Compound	Symmetry	Theory	Computed band gap [eV]
MgZn₁₅Si₈O₄₀	P1, no. 1	HSE06	4.45